When gaseous SbCl3(thf)⁺ (doublet, cation of: trichloro(tetrahydrofuran)antimony) is calculated with ωB97X-D3(BJ), the min. Sb-Cl distance (centre to ligand) is 2.260 Å, the largest Sb–Cl separation between centre and ligand is 2.321 Å, the d(Sb–O) is 2.217 Å, the smallest angle between two Sb–Cl bonds at the same Sb atom is 102 deg, the ∠(Cl–Sb–Cl)_max is 104 deg and the minimum Cl-Sb-O angle is 91 deg.